formula	space group	system	theory	net magnetization [μB per atom]
HLiNd2O3	Immm, orthorhombic	(010) surface plane, 5.5 Å thick film	HSE06 hybrid DFT	0.9